Computed values

gas-phase dissociative electron attachment e⁻ + HfCp(OH) → Hf(OH)⁻ + Cp by B2GP-PLYP-D3(BJ)//ωB97X-D3(BJ) (remark: not checked against measurements) => thermochemical threshold at 0 K 4.54 eV
the gas-phase dissociative electron attachment e⁻ + Nb(NtBu)H2 → NbH2⁻ + NtBu by PBE0-D3(BJ)//ωB97X-D3(BJ) (remark: not checked against measurements) => thermochemical threshold at 0 K 4.44 eV
BiH⁻ + H dissociation channel of electron attachment to an isolated BiH2 molecule by r²SCAN-D4//ωB97X-D3(BJ) (remark: not checked against measurements) => thermochemical threshold at 0 K 0.92 eV
gas-phase dissociative electron attachment e⁻ + Rh(EtCp) → Rh + EtCp⁻ by B2GP-PLYP-D3(BJ)//ωB97X-D3(BJ) (remark: not checked against measurements; a ground state's spin is unsure; an atom's spin-orbit lowering may be too small) => thermochemical threshold at 0 K 1.45 eV
gas-phase electron-impact dissociative ionization GaH3(OH2) + e⁻ → H⁺ + GaH2(OH2) + 2e⁻ by r²SCAN-D4//ωB97X-D3(BJ) (remark: not checked against measurements) => thermochemical threshold at 0 K 17.00 eV
the gas-phase ion-pair formation e⁻ + IrMeCl2 → IrMeCl⁺ + Cl⁻ + e⁻ by ωB97M-V//ωB97X-D3(BJ) (remark: not checked against measurements) => thermochemical threshold at 0 K 8.61 eV
the gas-phase dissociative ionization e⁻ + TeCl(OMe) → Te(OMe)⁺ + Cl + 2 e⁻ by CCSD(T)//ωB97X-D3(BJ) (remark: not checked against measurements) => thermochemical threshold at 0 K 11.03 eV
the gas-phase dissociative ionization e⁻ + HCOOH → HOCH⁺ + O + 2 e⁻, parent molecule: formic acid by r²SCAN-D4//ωB97X-D3(BJ) => thermochemical threshold at 0 K 16.34 eV
gas-phase dissociative electron attachment e⁻ + TeH(NEtMe) → Te(NEtMe) + H⁻ by CCSD(T)//ωB97X-D3(BJ) (remark: not checked against measurements) => thermochemical threshold at 0 K 1.81 eV
the gas-phase dissociative ionization e⁻ + AlH2(SH) → AlH(SH)⁺ + H + 2 e⁻ by CCSD(T)//ωB97X-D3(BJ) (remark: not checked against measurements) => thermochemical threshold at 0 K 10.70 eV
gas-phase dissociative attachment (e + (CF3CO)2O → CF3⁻ + CF3C(O)OCO), parent molecule: trifluoroacetic anhydride by r²SCAN-D4//ωB97X-D3(BJ) (remark: not checked against measurements) => thermochemical threshold at 0 K 1.97 eV
gas-phase dissociative electron attachment e⁻ + BCl2(NEtMe) → BCl(NEtMe) + Cl⁻ by PBE0-D3(BJ)//ωB97X-D3(BJ) (remark: not checked against measurements) => thermochemical threshold at 0 K 1.55 eV
the gas-phase dissociative electron attachment e⁻ + AgO → Ag + O⁻ by PBE0-D3(BJ)//ωB97X-D3(BJ) (remark: not checked against measurements) => thermochemical threshold at 0 K 0.55 eV
gas-phase ion-pair dissociation e⁻ + POBr → PO⁺ + Br⁻ + e⁻ by r²SCAN-D4//ωB97X-D3(BJ) (remark: not checked against measurements) => thermochemical threshold at 0 K 8.51 eV
TaF⁻ + O dissociation channel of electron attachment to an isolated TaOF molecule by ωB97M-V//ωB97X-D3(BJ) (remark: not checked against measurements; spin-contaminated) => thermochemical threshold at 0 K 7.12 eV
gas-phase dissociative attachment (e + PO(OH) → OH⁻ + PO) by r²SCAN-D4//ωB97X-D3(BJ) (remark: not checked against measurements) => thermochemical threshold at 0 K 3.03 eV
gas-phase dissociative electron attachment e⁻ + ScH(vinyl)2 → Sc(vinyl)2⁻ (rearranged) + H by r²SCAN-D4//ωB97X-D3(BJ) (remark: not checked against measurements) => thermochemical threshold at 0 K 2.63 eV
gas-phase ion-pair dissociation e⁻ + B2Br4 → BBr2BBr⁺ + Br⁻ + e⁻, parent molecule: diboron tetrabromide by ωB97M-V//ωB97X-D3(BJ) (remark: not checked against measurements) => thermochemical threshold at 0 K 8.04 eV
gas-phase ion-pair dissociation e⁻ + MoO2F2 → MoOF2⁺ + O⁻ + e⁻ by PBE0-D3(BJ)//ωB97X-D3(BJ) (remark: not checked against measurements) => thermochemical threshold at 0 K 14.35 eV
SiF⁻ + I dissociation channel of electron attachment to an isolated SiFI molecule by B2GP-PLYP-D3(BJ)//ωB97X-D3(BJ) (remark: not checked against measurements) => thermochemical threshold at 0 K 2.29 eV
gas-phase ion-pair formation e⁻ + HfI(NMe2) → Hf(NMe2)⁺ + I⁻ + e⁻ by PBE0-D3(BJ)//ωB97X-D3(BJ) (remark: not checked against measurements) => thermochemical threshold at 0 K 6.65 eV
gas-phase dissociative ionization e⁻ + TaF4(OSiMe3) → TaF3(OSiMe3)⁺ + F + 2 e⁻ by r²SCAN-D4//ωB97X-D3(BJ) (remark: not checked against measurements) => thermochemical threshold at 0 K 12.41 eV
gas-phase ion-pair formation e⁻ + SiH3Ph → SiH2Ph⁺ + H⁻ + e⁻ by CCSD(T)//ωB97X-D3(BJ) (remark: not checked against measurements) => thermochemical threshold at 0 K 9.92 eV
the gas-phase dissociative electron attachment e⁻ + SiO(OH) → SiO + OH⁻ by ωB97M-V//ωB97X-D3(BJ) (remark: not checked against measurements) => thermochemical threshold at 0 K 0.78 eV
gas-phase dissociative ionization e⁻ + NEt3 → CH3CHN(CH2CH3)2⁺ + H + 2 e⁻, parent molecule: triethylamine by r²SCAN-D4//ωB97X-D3(BJ) => thermochemical threshold at 0 K 8.58 eV
loss of H⁻ from Si3H8 on gas-phase electron attachment to leave neutral SiH(SiH3)2 by B2GP-PLYP-D3(BJ)//ωB97X-D3(BJ) (remark: not checked against measurements) => thermochemical threshold at 0 K 3.07 eV
the gas-phase dissociative ionization e⁻ + Rh(PF3)2 → Rh(PF3) + PF3⁺ + 2 e⁻ by PBE0-D3(BJ)//ωB97X-D3(BJ) (remark: not checked against measurements) => thermochemical threshold at 0 K 12.76 eV
the gas-phase dissociative ionization e⁻ + Zn(SiMe3) → Zn⁺ + SiMe3 + 2 e⁻ by r²SCAN-D4//ωB97X-D3(BJ) (remark: not checked against measurements) => thermochemical threshold at 0 K 10.08 eV
gas-phase dissociative electron attachment e⁻ + CoCl2(SMe2) → CoCl2⁻ + Me2S by PBE0-D3(BJ)//ωB97X-D3(BJ) (remark: not checked against measurements) => thermochemical threshold at 0 K -1.36 eV
gas-phase electron-impact dissociative ionization CO(OH)2 + e⁻ → H⁺ + HOCO2 + 2e⁻, parent molecule: carbonic acid by PBE0-D3(BJ)//ωB97X-D3(BJ) => thermochemical threshold at 0 K 18.08 eV
the gas-phase dissociative electron attachment e⁻ + IrCp(SMe2) → IrCp⁻ + Me2S by PBE0-D3(BJ)//ωB97X-D3(BJ) (remark: not checked against measurements; a ground state's spin is unsure) => thermochemical threshold at 0 K 1.10 eV
loss of Cl⁻ from SiCl2(OH) on gas-phase electron attachment to leave neutral SiCl(OH) by r²SCAN-D4//ωB97X-D3(BJ) (remark: not checked against measurements) => thermochemical threshold at 0 K -0.54 eV